Calculated properties

When In5N2As2Sb (R3m, No. 160) (uniaxially strained by +2% along [0001]) is calculated with PBEsol, the volume per atom is 24 Å³/atom.